At the SevenNet-l3i5 (machine-learned potential) level, neutral Nᵢ in Ti₂N₂O (Cmc2₁, #36) (30-site supercell, all Δμ = 0 relative to the elemental phases) shows a formation enthalpy of 1.96 eV.

According to r²SCAN, neutral Vac_N (next to 4 Si) in GeSi₅N₈ (R-3m, #166) (28-site supercell, all Δμ = 0 relative to the elemental phases) has a formation enthalpy of 5.71 eV.

At the vdW-DF-C09 level, neutral Vac_C (site 2 of 2) in hexagonal graphite (carbon) (48-site supercell, all Δμ = 0 relative to the elemental phases) (remark: doubtful: it includes the strain energy of another functional's geometry) shows a formation enthalpy of 8.05 eV.

At the PET-OMat-S+D3(BJ) (machine-learned potential) level, neutral Vac_Se (next to 3 Ga) in a sheet of InGaSe₂ (biaxial strain ε_∥ = +2%, cell size 36 atoms, pure-element references) shows a formation enthalpy of 2.92 eV.

At the PBE level, a neutral Ge vacancy in HfZrGeTiO8 (I-4) (60-atom cell, from the pure elements) (remark: doubtful: it includes the strain energy of another functional's geometry) shows a formation enthalpy of 10.37 eV.

According to PBE, neutral Vac_N (next to 1 In and 5 Sc) in Sc₃In₂N₅ (C2/m, #12) (30-site supercell, all Δμ = 0 relative to the elemental phases) has a formation enthalpy of 2.96 eV.

At the PET-OMat-S (machine-learned potential) level, neutral Vac_Sn in SnGe₂SeTe₂ (P3m1, #156) (24-site supercell, all Δμ = 0 relative to the elemental phases) shows a formation enthalpy of 0.82 eV.

According to PBEsol, neutral Snᵢ in Sn₃Ge (P-4m2, #115) (biaxially strained by -1.6% in the (001) plane, supercell of 32 atoms, germanium-rich) has a formation enthalpy of 1.81 eV.